Calculated properties

Sr2Ca4TeSe4S (space group C2) by GGA-PBEsol -> static dielectric constant κ 12.5
Ta2Al3Sn (space group Fmmm) by optB88-vdW -> lowest zone-center optical phonon frequency (negative if imaginary) 24.75 1/cm
ordered AlP₀.₇₅As₀.₂₅ (space group R3m, rhombohedral) by PBEsol+D3(BJ) -> electron effective mass 0.31 m_0
BaScPd₂Ga₂ (space group P3̄m1, trigonal) by GGA-PBEsol -> cell volume per atom 21.4 Å3/atom
TiNiPt5 (space group P4/mmm) by WC -> total magnetic moment per atom 0.17 Bohr magnetons per atom
Rb₂CaCd₂O₄ (space group C2/m, monoclinic) by HSE -> calculated energy band gap 2.54 eV
Ga₂TaNbO₈ (space group Cmmm, orthorhombic) by DFT-LDA -> calculated energy band gap 1.62 eV
TiCoCuSn (space group F-43m) by GGA-PBEsol -> ΔE_f -0.31 eV/atom
Cs₂RbNa₃As₂ (space group R3̄m, rhombohedral) by GGA-PBEsol (remark: doubtful: the cell and its end members may not have kept one structure) -> alloy formation enthalpy from the R3̄m parent compounds Cs₃Na₃As₂ and Rb₃Na₃As₂ 13.35 meV per atom
CuGeAsTe (space group R3m, rhombohedral) by HSE12+SOC -> D(E) averaged from about 0.2 eV below to about 0.2 eV above E_F 0.129 states/eV per atom
MgCd3SeTe3 (space group Pmm2) by optPBE-vdW -> electron effective mass 0.08 m_0
AgCd2GaTe4 (space group I-42m) by optPBE-vdW (remark: doubtful: the gap is so narrow that the bands may be inverted) -> directional harmonic mean hole mass ⟨1/m_h*⟩⁻¹ 0.091 m_0
KAg2SbCl6 (space group R-3) by r²SCAN -> density 3.223 g/cm^3, mean NN distance 2.730 Å, lattice parameter a 6.887 Å, unit-cell parameter c 22.18 Å, average nearest-neighbor distance at the 6-coordinate Sb site 2.673 Å
CsK₂YNb₂O₈ (space group P3̄m1, trigonal) by r²SCAN (remark: doubtful) -> directional harmonic mean hole mass ⟨1/m_h*⟩⁻¹ 3.914 m_0
Sc6Bi3SbTe2 (space group C2) by HSE -> D(E) averaged from about 0.4 eV below to about 0.4 eV above E_F 0.370 states/eV per atom, alloy formation enthalpy from the Immm parent compounds Sc₃Sb₂Te and Sc₃Bi₂Te -0.057 meV per atom
Sr2HfS4 (space group I4/mmm) by DFT-LDA -> B_0 72 GPa
antiperovskite Sr3PbO (space group Pm-3m), -1% biaxial strain in the (110) plane by GGA-PBEsol -> lowest zone-center optical phonon frequency (negative if imaginary) 68.44 1/cm
RhNiAg₄ (space group Pmmm, orthorhombic), fixed RhPdAg₄ cell by HSE (remark: doubtful) -> lowest zone-center optical phonon frequency (negative if imaginary) 44.30 1/cm
Ta3C2 (space group R-3m) by GGA-PBEsol -> ΔE_f -0.69 eV/atom
Nb₅Ag (space group Cmmm, orthorhombic) by vdW-DF -> D(E) averaged from about 0.2 eV below to about 0.2 eV above E_F 1.036 states/eV per atom
Na₅PS (space group P4/mmm, tetragonal) by GGA-PBEsol -> ΔE_f -0.61 eV/atom
WPd₄ (space group I4/m, tetragonal) by HISS -> cell volume per atom 14.6 Å3/atom
Ca₃MgTe₄ (space group Pm3̄m, cubic) by HSE -> calculated energy band gap 0.92 eV
BaCaMgTe₃ (space group Cmcm, orthorhombic), +3% (100) biaxial strain by HSE -> calculated energy band gap 2.39 eV